At the HISS level, VAu3 (space group P4/mmm) (remark: not the ground state; doubtful) shows a N(E) within ~0.2 eV of E$_F$ of 0.475 states/eV per atom and a mean Fermi speed of 5.928 10⁵ m/s. At the r2SCAN level, ordered BaMgAl$_{2.5}$Ga$_{0.5}$ (space group C222, orthorhombic) shows a mean separation ⟨d⟩ between aluminum and its 4 closest neighbors of 2.778 angstrom. At the GAM level, the Ca-Cu-Al compound CaCuAl$_6$ (space group P4/mmm, tetragonal) shows an E$_{form}$ of 0.33 eV atom⁻¹. At the MS-PBEl level, ordered PdAl$_{0.5}$Ga$_{0.5}$ (space group P4/mmm, tetragonal) (remark: doubtful) shows a mixing energy relative to PdAl and PdGa in the Pm$\bar{3}$m structure of 0.722 meV/atom. According to PBEsol, the potassium silver titanium selenide KAg$_3$TiSe$_4$ (space group P$\bar{4}$3m, cubic) has a VRH-averaged elastic modulus E of 8.66 GPa and a ν$_H$ of 0.460. According to r²SCAN+D4, Ag$_2$SiSe$_3$ (space group Cmc2$_1$, orthorhombic) has an electron band mass of 0.15 mₑ. At the r2SCAN level, the barium platinum oxide Ba$_3$PtO$_4$ (space group I4/mmm, tetragonal) (remark: without LO-TO splitting) shows an ω$_{max}$(Γ) of 625 cm⁻¹. At the PBEsol level, B2 ScZn (space group Pm$\bar{3}$m, cubic) (remark: without LO-TO splitting) shows an ω$_{max}$(Γ) of 203 cm⁻¹. At the PBEsol level, the V-Mo-Mn-Cr compound V$_6$Mo$_3$MnCr$_2$ (space group Cmmm, orthorhombic) shows a mean separation ⟨d⟩ between manganese and its 8 closest neighbors of 2.519 angstrom. According to HSE06, Cs$_4$KNaAt$_6$ (space group C2/m, monoclinic) has a mixing energy relative to Cs$_2$KAt$_3$ and Cs$_2$NaAt$_3$ in the P$\bar{3}$m1 structure of 2.038 meV/atom. At the PBE0 level, the strontium calcium cadmium iodide SrCaCdI$_6$ (space group P312, trigonal) shows a calculated band gap of 4.24 eV. At the r2SCAN level, La4PAsSb2 (space group P2/m) (-0.5% uniaxial strain along [001]) shows an a of 7.764 angstrom, a b of 4.480 angstrom, a c of 7.770 angstrom, a theoretical density of 5.892 g/cm³, an average nearest-neighbour interatomic distance of 3.128 angstrom and a shortest center-to-vertex distance in the As coordination polyhedron of 3.109 angstrom. At the PET-OMAD-S (machine-learned potential) level, ordered Mg$_{0.25}$Zn$_{0.75}$S$_{0.75}$Se$_{0.25}$ (space group Cm, monoclinic) shows a volume per atom of 20.8 A^3/atom. According to vdW-DF3-opt1, Te (space group P3121) (+1.5% shear strain between [0001] and [1-100]) (remark: doubtful: it relaxed to a cell whose proportions differ from the given one's by over 8%) has a strain energy per atom of 1.062 meV/atom and a shear stress of 0.710 GPa. At the r²SCAN+SOC level, LaRu$_2$Si$_2$N (space group I4/mmm, tetragonal) (+3% uniaxial strain along [110], other dimensions held) shows a calculated band gap of 0.00 eV. According to LDA, ordered Mg$_{0.5}$Zn$_{0.5}$Se (space group Pmn2$_1$, orthorhombic) has an E$_{form}$ of -0.86 eV atom⁻¹. According to r²SCAN+D3(BJ)+SOC, the hafnium tantalum carbide Hf$_3$TaC (space group Pm$\bar{3}$m, cubic) has a volume per atom of 17.9 A^3/atom. According to MACE-MPA-0 (machine-learned potential), the Ta-W compound Ta$_4$W (space group R$\bar{3}$m, rhombohedral) (-4.5% uniaxial strain along [11-20]) has a strain energy per atom of 18.66 meV/atom and a tension-positive uniaxial stress of -7.598 GPa. At the GFN1-xTB (tight binding) level, GaAl$_2$PAs$_2$ (space group I$\bar{4}$m2, tetragonal) shows a bulk elastic modulus of 65 GPa. At the r²SCAN+D3(BJ) level, rhombohedral Bi2Se3 (space group R-3m) (-1.2% uniaxial strain along [11-20]) shows a strain energy per atom of 0.870 meV/atom and a tension-positive uniaxial stress of -0.802 GPa. At the WC level, Ba3Zn3SbAs2H3 (space group R3) shows a volume per atom of 21.0 A^3/atom. According to OFR2, the Ni-Zn-Al compound NiZn$_2$Al$_6$ (space group P$\bar{6}$2m, hexagonal) has a N(E) within ~0.2 eV of E$_F$ of 0.294 states/eV per atom. At the r2SCAN level, Zn$_4$Mg$_2$Se$_4$TeS (space group Cm, monoclinic) shows a wavenumber of the lowest-lying optical phonon at the Brillouin zone centre (negative if imaginary) of 45.00 cm⁻¹. At the HSE06 level, the Ti-Ir-Co-Al compound TiIrCoAl (space group F$\bar{4}$3m, cubic) (at 4 GPa) shows a net magnetic moment μ of 0.25 μB/atom.